Calculated properties

## MgPt2Zn (space group P4/mmm)
r²SCAN results
permittivity at 633 nm (ε1): -6.9
permittivity at 633 nm (ε2): 16